Calculated properties

Task: estimate the r2SCAN+rVV10 result for C2H7NS in Cc, no. 9.
Answer: first moment of the normalized carbon partial phonon density of states 761 cm⁻¹, first moment of the normalized hydrogen partial phonon density of states 1686 cm⁻¹, first moment of the normalized nitrogen partial phonon density of states 686 cm⁻¹ and first moment of the normalized sulfur partial phonon density of states 218 cm⁻¹

Q: What does DFT (r2SCAN) give for K3NpO4(OH)2·2H2O in P2_1/c, no. 14?
A: The first moment of the normalized potassium partial phonon density of states is 126 cm⁻¹, the first moment of the normalized neptunium partial phonon density of states is 160 cm⁻¹, the first moment of the normalized oxygen partial phonon density of states is 364 cm⁻¹ and the first moment of the normalized hydrogen partial phonon density of states is 1683 cm⁻¹.

Task: estimate the r2SCAN+U result for barium iron niobate in P6_3/mmc, no. 194.
Answer: first moment of the normalized barium partial phonon density of states 105 cm⁻¹, first moment of the normalized iron partial phonon density of states 238 cm⁻¹, first moment of the normalized niobium partial phonon density of states 248 cm⁻¹ and first moment of the normalized oxygen partial phonon density of states 378 cm⁻¹

Q: What does r2SCAN+U give for Th2S3-type titanium(III) oxide in Pnma, no. 62?
A: The first moment of the normalized titanium partial phonon density of states is 291 cm⁻¹ and the first moment of the normalized oxygen partial phonon density of states is 467 cm⁻¹.

Task: estimate the DFT (r2SCAN) result for MAB phase manganese aluminum boride.
Answer: first moment of the normalized manganese partial phonon density of states 244 cm⁻¹, first moment of the normalized aluminum partial phonon density of states 302 cm⁻¹ and first moment of the normalized boron partial phonon density of states 593 cm⁻¹

Task: estimate the r2SCAN+rVV10 result for AgCdInSe3 in Cm, no. 8.
Answer: first moment of the normalized silver partial phonon density of states 74 cm⁻¹, first moment of the normalized cadmium partial phonon density of states 97 cm⁻¹, first moment of the normalized indium partial phonon density of states 121 cm⁻¹ and first moment of the normalized selenium partial phonon density of states 147 cm⁻¹

Task: estimate the DFT (r2SCAN) result for Co23B6 in Fm-3m.
Answer: first moment of the normalized cobalt partial phonon density of states 213 cm⁻¹ and first moment of the normalized boron partial phonon density of states 511 cm⁻¹

Task: estimate the r2SCAN+U result for MnCr2TeO8 in Cmmm, no. 65.
Answer: mean phonon frequency 429 cm⁻¹, Debye temperature θD from the average phonon frequency 824 K, largest phonon DOS gap 22 cm⁻¹, zero-point energy (ZPE) 79.9 meV atom⁻¹ and specific heat capacity at constant volume cV (T = 298 K) 0.504 J/g·K